Simulation summary

crystal & system & theory & remark & isotropic ²⁵Mg hyperfine coupling a [MHz] & axial ²⁵Mg hyperfine coupling b (A∥ = a + 2b) [MHz] \\
\hline
MgO (magnesium oxide) & Fe$_\text{Mg}$ defect, charge 0, spin 2, about C2h symmetry, nucleus: Mg with 6 O at 2.06 to 2.11 Å, 4.21 Å from the atom with the most spin, mean of 4 alike & DFT-HSE06 & the isotropic part lacks core polarization & -0.47 & -0.10 \\